Compound, Symmetry, System, Functional, Remark, Formation energy [eV]
MgW, Cmmm, "neutral Mg vacancy, under -1.5% of biaxial strain in the (001) plane, 36-atom cell, Mg-rich", PET-OMAD-S (machine-learned potential), -, 0.66
monoclinic CoF4Li, P21/c, "neutral vacancy on the F sublattice (V_F) (3-fold site), supercell size: 36 atoms, reference: pure elements", DFT-PBE, not the ground state; doubtful, 2.58
rhombohedral AlBSb2, R3m, "neutral B antisite on the Al site (B_Al), supercell size: 28 atoms, reference: pure elements", PET-OMAD-S (machine-learned potential), -, 0.80
trigonal Ga2InO6Sc, P-3m1, "neutral native Sc interstitial (Sc_i), supercell size: 30 atoms, reference: pure elements", DFT (r2SCAN), doubtful: it includes the strain energy of another functional's geometry, 4.34
Si2GeN4, P1, "neutral Si vacancy (site 8 of 8), 28-atom cell, from the pure elements", DFT (r2SCAN), -, 11.67
tetragonal FeLiP, P4/nmm, "neutral vacancy on the P sublattice (V_P), supercell size: 24 atoms, reference: pure elements", DFT-PBE, -, 3.73
orthorhombic GeSi11, Pmm2, "neutral vacancy on the Si sublattice (V_Si) (site 6 of 7), in the germanium-rich limit, using a cell of 24 atoms", DFT-PBEsol, -, 3.40
SnSiC2, P-4m2, "neutral Si vacancy, 32-atom cell, from the pure elements", PET-OMat-S (machine-learned potential), -, 7.31
orthorhombic HfN3NbTi, Imm2, "neutral Nb antisite on the Ti site (Nb_Ti), supercell size: 30 atoms, reference: pure elements", DFT-PBEsol, -, 1.37
monoclinic Cd2S4SeZn3, Cm, "neutral vacancy on the Cd sublattice (V_Cd) (site 2 of 2), supercell size: 30 atoms, reference: pure elements", vdW-DF, doubtful: it includes the strain energy of another functional's geometry, 3.19
tetragonal MoO5P, P4/n, "neutral vacancy on the O sublattice (V_O) (1-fold site), supercell size: 28 atoms, reference: pure elements", DFT (r2SCAN), -, 4.24
trigonal Al2Ge2La, P-3m1, "neutral vacancy on the La sublattice (V_La), referenced to the elemental phases, 45 atoms per supercell, biaxial ε_∥ = -1.5% in (0001)", PBE+D3, doubtful: it includes the strain energy of another functional's geometry, 2.74
Ba2ZrTiO6, Fm-3m, "neutral Zr vacancy, 40-atom cell, from the pure elements", DFT (r2SCAN), -, 16.56
rhombohedral LiGaSe2 (lithium selenogallate), R3m, "neutral vacancy on the Ga sublattice (V_Ga), supercell size: 28 atoms, reference: pure elements", DFT-PBE, -, 3.24
A15 IrTi3, -, "neutral vacancy on the Ir sublattice (V_Ir), in the iridium-rich limit, using a cell of 32 atoms", revTPSS, doubtful: it includes the strain energy of another functional's geometry, 4.95
TaW2MoS8, P3m1, "neutral S-on-W antisite (site 2 of 2), 36-atom cell, from the pure elements", r2SCAN+rVV10, doubtful: it includes the strain energy of another functional's geometry, 5.90